DFT results

a free-standing (100) film of 6 cation layers cut from polar orthorhombic (Pca21) ZrO2, polar axis c, with 1 × (3 O replaced by 2 N) on each face per 26 Å² cell | r2SCAN+rVV10 (remark: not checked against measurements) | mean effective coordination number CN_eff for cation plane 1 from the top surface and its counterpart from the bottom surface: 4.9 | mean effective coordination number CN_eff for cation plane 2 from the top surface and its counterpart from the bottom surface: 6.0 | mean effective coordination number CN_eff for cation plane 3 from the top surface and its counterpart from the bottom surface: 6.8
a free-standing (100) film of 6 cation layers cut from body-centred tetragonal (P42/mnm) ZnO, indexed on a 5.5 × 5.5 × 3.3 Å cell, 2×1 cell, with 4 H2O taken up on each face per 36 Å² cell | r2SCAN+rVV10 (remark: not checked against measurements) | mean effective coordination number CN_eff for cation plane 1 from the top surface and its counterpart from the bottom surface: 3.9 | mean effective coordination number CN_eff for cation plane 2 from the top surface and its counterpart from the bottom surface: 4.0 | mean effective coordination number CN_eff for cation plane 3 from the top surface and its counterpart from the bottom surface: 4.0
8-cation-layer CeO2(110) slab (fluorite, Fm-3m) in vacuum, replacement of 3 O by 2 N at an areal density of 1 per 42 Å² on each face | r2SCAN+rVV10 (remark: not checked against measurements) | mean effective coordination number CN_eff for cation plane 1 from the top surface and its counterpart from the bottom surface: 4.9 | mean effective coordination number CN_eff for cation plane 2 from the top surface and its counterpart from the bottom surface: 7.0 | mean effective coordination number CN_eff for cation plane 3 from the top surface and its counterpart from the bottom surface: 7.8 | mean effective coordination number CN_eff for cation plane 4 from the top surface and its counterpart from the bottom surface: 7.9
a free-standing (001) film of 6 cation layers cut from tetragonal (P42/nmc) HfO2, indexed on a 3.6 × 3.6 × 5.2 Å cell, with 1 × (O replaced by 2 Cl) on each face per 25 Å² cell | r2SCAN+rVV10 (remark: not checked against measurements; it may have no barrier to the lower form; only metastable) | mean effective coordination number CN_eff for cation plane 1 from the top surface and its counterpart from the bottom surface: 6.0 | mean effective coordination number CN_eff for cation plane 2 from the top surface and its counterpart from the bottom surface: 7.1 | mean effective coordination number CN_eff for cation plane 3 from the top surface and its counterpart from the bottom surface: 7.1
a free-standing (0001) film of 6 cation layers cut from wurtzite (P63mc) GaN, 2×2 cell, with 1 × (NH2⁻ added on the positive face and H⁺ added on the negative face) per 35 Å² cell | r2SCAN+rVV10 (remark: not checked against measurements; without spin, though a triplet is lower in r2SCAN+rVV10; it may have no barrier to the lower form; only metastable) | CN_eff (cation layer 1 from the polarization's positive face): 3.4 | CN_eff (cation layer 2 from the polarization's positive face): 3.9 | CN_eff (cation layer 3 from the polarization's positive face): 4.0 | CN_eff (cation layer 4 from the polarization's positive face): 4.0 | CN_eff (cation layer 5 from the polarization's positive face): 4.0 | CN_eff (cation layer 6 from the polarization's positive face): 3.8
a free-standing (001) film of 6 cation layers cut from tetragonal (P42/nmc) Hf0.5Zr0.5O2, indexed on a 3.6 × 3.6 × 5.2 Å cell, Hf and Zr in alternate planes, with 4 H2O taken up on each face per 26 Å² cell | r2SCAN+rVV10 (remark: not checked against measurements; it may have no barrier to the lower form; some molecules are loosely bound and turn easily; sensitive to the arrangement of H; only metastable) | cation layer 1 effective coordination number (layers numbered from the higher-vacuum-level side): 6.6 | cation layer 2 effective coordination number (layers numbered from the higher-vacuum-level side): 6.7 | cation layer 3 effective coordination number (layers numbered from the higher-vacuum-level side): 6.7 | cation layer 4 effective coordination number (layers numbered from the higher-vacuum-level side): 6.7 | cation layer 5 effective coordination number (layers numbered from the higher-vacuum-level side): 6.7 | cation layer 6 effective coordination number (layers numbered from the higher-vacuum-level side): 6.7
a free-standing (101) film of 6 cation layers cut from rutile (P42/mnm) GeO2, 2×1 cell, with 2 × (O replaced by 2 F) on each face per 46 Å² cell | r2SCAN+rVV10 (remark: not checked against measurements) | mean effective coordination number CN_eff for cation plane 1 from the top surface and its counterpart from the bottom surface: 5.1 | mean effective coordination number CN_eff for cation plane 2 from the top surface and its counterpart from the bottom surface: 6.0 | mean effective coordination number CN_eff for cation plane 3 from the top surface and its counterpart from the bottom surface: 6.0
free-standing α-Ga2O3(10-10) thin film (corundum, R-3c, 13 cation layers), indices based on a 5.0 × 5.0 × 13.4 Å unit cell, bare surfaces | r2SCAN+rVV10 (remark: not checked against measurements) | mean effective coordination number CN_eff for cation plane 1 from the top surface and its counterpart from the bottom surface: 3.8 | mean effective coordination number CN_eff for cation plane 2 from the top surface and its counterpart from the bottom surface: 5.4 | mean effective coordination number CN_eff for cation plane 3 from the top surface and its counterpart from the bottom surface: 5.6 | mean effective coordination number CN_eff for cation plane 4 from the top surface and its counterpart from the bottom surface: 5.6 | mean effective coordination number CN_eff for cation plane 5 from the top surface and its counterpart from the bottom surface: 5.8 | mean effective coordination number CN_eff for cation plane 6 from the top surface and its counterpart from the bottom surface: 5.7